Simulation summary

ordered Ba0.5Sr0.5ZnO2 (Pmn21, orthorhombic) by DFT-HSE06 → calculated energy gap 3.82 eV
zinc-blende ZnO, uniaxial strain ε = -2.4% along [001] by DFT (LDA) → wavenumber of the lowest-lying optical phonon at the Brillouin zone centre (negative if imaginary) 396.5 cm^-1
rock-salt cadmium monosulfide (Fm-3m, cubic), biaxially strained by -0.5% in the (110) plane by DFT-r2SCAN → calculated min. direct gap 2.381 eV; vs expt.: unstrained CdS (P63mc): band gap = 2.4 eV (295 K)
VRu2Si (P4/mmm, tetragonal) by RPA@r2SCAN → enthalpy of formation -0.51 eV/atom
Al3P2As (C2/m, monoclinic) by DFT-PBEsol (remark: without LO-TO splitting) → highest-frequency Γ mode without LO–TO splitting 454 cm^-1
Sr2InO3Cl (P4/nmm, tetragonal) by MACE-MPA-0+D3(BJ) (machine-learned potential) → atomic volume 17.5 Å^3/atom
Heusler HfCo2Sn (Fm-3m, cubic) by HISS → DOS near E_F (about ±0.2 eV) 0.326 states/eV per atom, spin polarisation in the vicinity of the Fermi level -52.17 %, maximum atom-resolved spin moment 1.548 μ_B
MgGeP2O8 (C2/m, monoclinic) by DFT-r2SCAN → atomic volume 10.5 Å^3/atom
ordered PbGe0.5Si0.5Te4 (C2/m, monoclinic) by DFT-r2SCAN → calculated energy gap 0.00 eV
GaGe (P4/nmm, tetragonal) by DFT-PBEsol → calculated energy gap 0.00 eV
BaPtZn2Si (I4mm, tetragonal), with the lattice vectors of BaPtZn2Ge by DFT-r2SCAN → DOS near E_F (about ±0.2 eV) 0.382 states/eV per atom, directionally averaged bare plasma frequency 4.405 eV, free-carrier plasma energy in the ab plane 3.950 eV, intraband plasma energy for polarisation parallel to the c axis 5.196 eV, directionally averaged resistivity–mean free path product 18.42 10⁻¹⁶ Ω m², product of resistivity and electron mean free path in the ab plane 19.42 10⁻¹⁶ Ω m²
BaMg2S3 (P-3m1, trigonal) by PET-MAD-S 1.6 (machine-learned potential) → atomic volume 22.1 Å^3/atom
ZrRuAg2 (P4/mmm, tetragonal) by DFT-HSE06 → DOS near E_F (about ±0.2 eV) 0.096 states/eV per atom
SrRhNiGa2 (I-4m2, tetragonal) by rVV10 → enthalpy of formation -0.52 eV/atom
In2TlAl2Sb5 (Imm2, orthorhombic) by PET-OMat-S (machine-learned potential) (remark: without LO-TO splitting) → highest-frequency Γ mode without LO–TO splitting 292 cm^-1
CaPd2Sn (R-3m), +3% uniaxial strain along [1-100] by PET-OMat-S (machine-learned potential) → atomic volume 21.7 Å^3/atom
Ca2WS5 (C2, monoclinic) by DFT-HSE06 → calculated min. direct gap 1.805 eV
CdHfF6 (Fm-3m, cubic) by DFT-PBEsol → atomic volume 18.7 Å^3/atom
Y2GaSi (Pm, monoclinic) by rSCAN → DOS near E_F (about ±0.4 eV) 0.594 states/eV per atom
LiZrRhPb (F-43m) by DFT-PBEsol → wavenumber of the lowest-lying optical phonon at the Brillouin zone centre (negative if imaginary) 148.3 cm^-1, mean electronic dielectric constant ε_∞ 19.55, orientation-averaged phonon thermal conductivity at room temperature 8.677 W/m-K, isotropic average of the lattice thermal conductivity tensor at room temperature in the absence of isotopic disorder 8.857 W/m-K, isotropically averaged refractive index n(λ → ∞) 4.421, Δn (n_e − n_o) 0.000
Sr2MnO3 (Immm, orthorhombic) by HSEsol → DOS near E_F (about ±0.2 eV) 0.091 states/eV per atom, spin polarisation in the vicinity of the Fermi level 36.32 %, maximum atom-resolved spin moment 3.037 μ_B
zirconium monogermanide (Cmcm, orthorhombic), biaxially strained by -1.5% in the (001) plane by DFT-PBEsol → atomic volume 18.0 Å^3/atom
ordered InP0.5As0.25Sb0.25 (P-4m2, tetragonal) by MGGAC → hole effective mass (harmonic mean over directions) 0.190 m_0
Rb2NaAuO (P4/mmm, tetragonal) by WC (remark: doubtful: it includes the strain energy of another functional's geometry) → enthalpy of formation -0.67 eV/atom